Simulation summary

With r2SCAN, we obtain for Pd$_{4}$Ga$_{3}$Si (R3, No. 146) a unscreened plasma energy of free electrons of 4.63 eV, a lowest plasmon of 17.43 eV, a sunlight absorbed by an opaque piece of 45 %, a daylight through a 10 nm film of 17 %, a width of hyperbolic range of 0.00 eV and a mean interband ε2 from 800 to 2500 nm of 19. With r2SCAN, we obtain for Sc$_{3}$Pt$_{3}$Al$_{2}$ (P6$_{3}$/mcm, No. 193) a nearest neighbours (Al–Al) of 2.67 Å and a nearest neighbours (Sc–Pt) of 2.67 Å.